crystal  case  method  remark  result
Pca2_1 ZrO2 (110) slab in vacuum (8 cation layers)  polarization along c, NH3 adsorbed on both sides, 3 per side per 37 Å² surface cell  one-shot HSE06 on r²SCAN+rVV10 orbitals and geometries  not checked against measurements  surface energy per unit area (mean of both faces, relative to the crystal and free NH3 at 0 K) 0.32 J/m^2; energy measured from the monoclinic (P21/c) bulk and a reservoir of free NH3 at 0 K 156.0 meV per cation; parent bulk phase energy with the monoclinic (P21/c) bulk set to zero 62.4 meV per cation; binding energy per adsorbed NH3 relative to the pristine film (negative for favorable binding) -0.935 eV
freestanding (-101)-oriented monoclinic HfO2 (P21/c) thin film with a thickness of 5 cation layers  clean surface  one-shot HSE06 on r²SCAN+rVV10 orbitals and geometries  not checked against measurements  surface energy per unit area (mean of both faces) 1.47 J/m^2; E − E(bulk monoclinic P21/c) 636.5 meV per cation